DFT results

- oxygen vacancy near the interface between amorphous Al2O3 and SnO(001), interface 2, 2.8 Å into SnO, 4×Sn coordination: HISS (remark: one site in one model; one charge is only metastable; not converged with the cell's size; the same calculation in HSE06 missed its lab check) (+2/+1) charge transition level above the VBM of SnO -0.13 eV